Simulation summary

Compound, Symmetry, Case, Theory, Remark, Result
Mg5Pd6Si, Cmmm, (1 0 0) slab, r2SCAN meta-GGA, -, work function 4.25 eV
Li7CuCo8C32O32, R3m, -, r2SCAN meta-GGA, -, density 1.80 g/cm³; cohesive energy 5.65 eV/atom
Pt4Sn3Ge, P6_3/mmc, "(10-10) slab, slab: large", "BEEF-vdW, on RPBE's structures", -, adsorption energy of H by BEEF-vdW -0.07 eV; adsorption energy of CO by BEEF-vdW -0.72 eV; adsorption energy of H less that of CO by BEEF-vdW 0.65 eV
Ca3Pt2, P4/mbm, (101) surface, r2SCAN meta-GGA, -, surface energy 0.88 J/m2
Li2GaBS4, I-4, -, r2SCAN meta-GGA, -, mean electron effective mass 0.47 m_e
CsSrSb, P4/nmm, -, r²SCAN+rVV10, -, formation energy -1.00 eV/atom
NiFeTi3Mo17S39, P1, (001) surface, r2SCAN meta-GGA, -, adsorption energy of whole H2O in r2SCAN -1.11 eV
Zn4PdO6, C2/m, (131) surface, r2SCAN meta-GGA, -, surface energy 0.87 J/m2
Ti5N4, I4/m, -, r2SCAN meta-GGA, the magnetic order is undecided, largest atomic moment 0.15 μB; magnetisation 0.00 T; size of the spin polarisation at Fermi level 0.00 %; lead of parallel spins over the best other order -3 meV per magnetic atom
rhombohedral LaOF, -, -, "r²SCAN+U, at the ground state's structure", -, estimated depth of Ce³⁺'s 5d level below the conduction band 0.31 eV
Be2SiC2, P-4m2, -, r2SCAN meta-GGA, -, net magnetic moment 0.00 μB/atom
Ti3Pt2CuInSn2, Imm2, (1 3 2) slab, r2SCAN meta-GGA, may be polar, surface energy 1.82 J/m2
CaTb3Y12N16, Im-3m, -, r2SCAN meta-GGA, 4f levels left out, calculated band gap 0.00 eV
AgCu2TaSe4, P-42m, interstitial H, "r²SCAN, against HSE06's band edges", -, "defect's donor level, below the conduction-band bottom 1.38 eV; defect's acceptor level, above the valence-band top 1.22 eV; defect's deepest level, from the nearer band edge 1.14 eV; formation energy of interstitial H⁺ at the valence-band top 1.25 eV"
Zn2Sn5Te8, R-3m, (0001) slab, r2SCAN meta-GGA, -, work function 6.02 eV
Ta14W2Sb, I4/mmm, -, r²SCAN+rVV10, -, mean surface energy of the equilibrium shape 1.74 J/m²; share of the equilibrium shape on its main form of face 57 %; flatness of the equilibrium shape 2.56; elongation of the equilibrium shape 1; sphericity of the equilibrium shape 0.77; formation energy of a 5 nm particle 0.287 eV per atom